C (Fd-3m), Be on C's site next to Sn on C's site, charge -1, spin 1/2, about C3v symmetry, nucleus: C with 3 C at 1.52 Å, 1 Be at 1.62 Å and 1 Sn at 2.46 Å, 1.62 Å from the atom with the most spin, mean of 3 alike
functional: PBEsol on HSE06 geometries
isotropic ¹³C hyperfine coupling constant: -0.19 MHz
¹³C anisotropic hyperfine parameter b (A∥ = a + 2b): 6.37 MHz
net spin within the atom's Voronoi cell: 0.056 electrons

3C-SiC (F-43m), Al on Si's site next to B on Si's site, 3C polytype, charge -1, spin 1/2, about Cs symmetry, nucleus: C with 3 Si at 1.85 to 1.86 Å and 1 Al at 1.96 Å, 3.28 Å from the atom with the most spin, mean of 2 alike
functional: HSE06 hybrid DFT
isotropic ¹³C hyperfine coupling constant: 5.28 MHz
¹³C anisotropic hyperfine parameter b (A∥ = a + 2b): 3.67 MHz
net spin within the atom's Voronoi cell: 0.032 electrons
atomic s spin population ρ_s (PAW sphere): 0.001 electrons
p-orbital spin population in the atom's PAW sphere: 0.019 electrons